At the WC level, NaSr2Pb2B3N6 (space group Fmmm, orthorhombic) (remark: doubtful: it includes the strain energy of another functional's geometry) shows an E_mix (ref. NaSr4B3N6 and NaPb4B3N6, both Im-3m) of -10.75 meV/atom.